First-principles data

Crystal; Space group; Functional; Bulk modulus K [GPa]
HgZnSeTe; Cc; DFT (r2SCAN); 50
HfZrPtS6; P3m1; rVV10; 44
AuRhO2; R-3m; DFT-PBEsol; 193
PbZn3S2Se2; Cmm2; DFT-PBEsol; 47
Mg2RuIn; Imm2; DFT-PBEsol; 88
NaBaAgSnSe4; I-4; SevenNet-0 (machine-learned potential); 27
In4I2BrCl; Cm; DFT-PBEsol; 15
Ta2Ge3; I4/mmm; PET-OMat-S (machine-learned potential); 143
Ca3ZnO4; Pm; MACE-MPA-0 (machine-learned potential); 80
Sr4GeSeI2; P2/m; PET-OMat-S (machine-learned potential); 22
Na2HfI6; R-3; PET-OMat-S+D3(BJ) (machine-learned potential); 13
CrAl3Ga; R-3m; SevenNet-0 (machine-learned potential); 112
Zr3TaSi4; Pm; MACE-MPA-0 (machine-learned potential); 164
ordered W0.5Mo0.5Al5; P312; PET-OMat-S (machine-learned potential); 143
LaRu; Pm-3m; rev-vdW-DF2; 100
Re3SnGe2; P6/mmm; DFT-PBEsol; 198
TiNbSiC; P-6m2; PET-OMat-S (machine-learned potential); 181
Sr2Li2SiGe; P4mm; hybrid DFT (HSE06); 35
CsKRb2Te2; P-3m1; DFT (r2SCAN); 14
Al4P2AsSb; R3m; PET-OMAD-S (machine-learned potential); 68
MgTiAuZn; F-43m; PET-OMat-S (machine-learned potential); 97
SrAu2Ga; R-3m; SevenNet-0 (machine-learned potential); 58
TiNb2Si2; P4/mbm; DFT-PBEsol; 193
Nb6VPt; Pm-3; DFT-PBEsol; 206
Mg2Sc2Si2O; I4/mmm; SevenNet-l3i5 (machine-learned potential); 70
Hf2RuZn; P4/mmm; PET-OMat-S (machine-learned potential); 142
LuWN3; P21/m; DFT (r2SCAN); 88
MgB2Se4; I4/m; DFT-PBEsol; 35
NbRuBi; F-43m; PET-OMat-S+D3(BJ) (machine-learned potential); 159
SnGe3O8; Cmmm; DFT (r2SCAN); 238
ordered Mg0.5Cd1.5Pd; P6/mmm; PET-OMat-S (machine-learned potential); 71
RbIn2ClBr2; I4/mmm; hybrid DFT (HSE06); 16